{"compound": "As1 Cs4 H5 O16 Se3", "space_group": "P2₁, monoclinic", "method": "r2SCAN with spin–orbit coupling", "valence-band spin splitting [meV]": 0.00, "conduction-band spin splitting [meV]": 0.00}
{"compound": "Rb2CuScCl6", "space_group": "Fm-3m", "method": "r2SCAN with spin–orbit coupling", "valence-band spin splitting [meV]": 0.00, "valence-band linear Rashba/Dresselhaus spin-splitting coefficient [eV Å]": 0.00, "spin-orbit split-off energy of the conduction band [eV]": 0.026, "conduction-band spin splitting [meV]": 0.00, "spin-splitting coefficient α_CB [eV Å]": 0.00}
{"compound": "Ag1 Sr1 Te3 Y1", "space_group": "P2₁/m, monoclinic", "method": "r2SCAN with spin–orbit coupling", "valence-band spin splitting [meV]": 0.00, "valence-band linear Rashba/Dresselhaus spin-splitting coefficient [eV Å]": 0.00, "conduction-band spin splitting [meV]": 0.00, "spin-splitting coefficient α_CB [eV Å]": 0.00}
{"compound": "I1 In1 Te1", "space_group": "P2₁/c, monoclinic", "method": "r2SCAN with spin–orbit coupling", "valence-band spin splitting [meV]": 0.00, "valence-band linear Rashba/Dresselhaus spin-splitting coefficient [eV Å]": 0.00, "conduction-band spin splitting [meV]": 0.00, "spin-splitting coefficient α_CB [eV Å]": 0.00}
{"compound": "S4 Sn1 Te1", "space_group": "P2/m, monoclinic", "method": "r2SCAN with spin–orbit coupling", "valence-band spin splitting [meV]": 0.00, "valence-band linear Rashba/Dresselhaus spin-splitting coefficient [eV Å]": 0.00, "conduction-band spin splitting [meV]": 0.00, "spin-splitting coefficient α_CB [eV Å]": 0.00}
{"compound": "Ce1 O16 Zr7", "space_group": "P1, triclinic", "method": "r2SCAN with spin–orbit coupling", "valence-band spin splitting [meV]": 8, "conduction-band spin splitting [meV]": 13}
{"compound": "Cd1 Sb2 Se4", "space_group": "C2/m, monoclinic", "method": "r2SCAN with spin–orbit coupling", "valence-band spin splitting [meV]": 0.00, "valence-band linear Rashba/Dresselhaus spin-splitting coefficient [eV Å]": 0.00, "conduction-band spin splitting [meV]": 0.00, "spin-splitting coefficient α_CB [eV Å]": 0.00}
{"compound": "Co1 O4 Sr1 Y1", "space_group": "C2, monoclinic", "method": "r2SCAN with spin–orbit coupling", "valence-band spin splitting [meV]": 4, "conduction-band spin splitting [meV]": 0.00, "spin-splitting coefficient α_CB [eV Å]": 0.05}